Computed values

formula & space group & case & method & result \\
\hline
orthorhombic Co5Fe3B4 & Amm2 & +1% uniaxial strain along [010] & PET-OMat-S (machine-learned potential) & energy relative to the unstrained structure 0.706 meV per atom; uniaxial stress (tension positive) 2.603 GPa \\
rhombohedral GaIn4P3Sb2 & R3m & -1.5% biaxial strain in the (0001) plane & DFT-PBEsol & energy relative to the unstrained structure 4.337 meV per atom; ⟨σ∥⟩ (tension positive) -1.647 GPa \\